1. Ti₄Cu₃Al in P4mm, substitutional hafnium impurity at the titanium site (site 2 of 4), 1 in 16: r2SCAN+SOC (remark: doubtful: it includes the strain energy of another functional's geometry) ΔE_sub 0.10 eV
2. chromium diboride in R-3m: r2SCAN+SOC DOS within ~0.2 eV of E_F 0.364 states/eV per atom
3. Mg3Y3CuGe2 in P-62m: PBEsol bulk elastic modulus 73 GPa
4. WRu₃Al₂, (110)-cut slab, about 8 Å thick ({110} on the underlying cubic axes): PBEsol lattice parameter a 4.243 Å, lattice constant b 9.113 Å, average nearest-neighbor distance ⟨d_NN⟩ 2.547 Å, geometric thickness (center to center of the outermost atoms) 6.502 Å